## barite-type KO4Cl (001), slab thickness = 3.7 Å
DFT (PBE) results
avg. NN distance rNN: 1.695 Å
film thickness t from the outermost nuclear positions: 2.718 Å
minimum interatomic distance: 1.457 Å